According to PET-OMat-S (machine-learned potential), FeNb3Ta2 [Cm] has a volume of 17 Å³ per atom.
At the DFT-PBEsol level, a (110) film of RhCu4Al5 (about 9 Å thick ({310} on the underlying cubic axes), with Co for the outermost Cu) (remark: doubtful) shows a largest spin moment on one atom of 0.139 μB.